DFT results

crystal  system  functional  remark  isotropic hyperfine interaction with the ²⁹Si nucleus [MHz]  anisotropic ²⁹Si hyperfine constant b (A∥ = a + 2b) [MHz]
4H-silicon carbide  C-on-Si antisite paired with a N dopant on a C site, 4H polytype, charge 0, spin 1/2, on the hexagonal site of C and the quasi-cubic site of Si, about Cs symmetry, nucleus: Si with 4 C at 1.88 to 1.91 Å, 2.66 Å from the atom with the most spin  DD-PBE0 on HSE06 geometries  the isotropic part lacks core polarization  -56.1  -3.77
silicon-I  Se substitutional paired with an interstitial Cl atom, charge 0, spin 1/2, about Cs symmetry, nucleus: Si with 4 Si at 2.35 to 2.36 Å, 4.65 Å from the atom with the most spin, mean of 2 alike  r²SCAN on HSE06 geometries  probably depends on the cell's size; sensitive to the k-mesh; the isotropic part lacks core polarization  -21.4  -0.23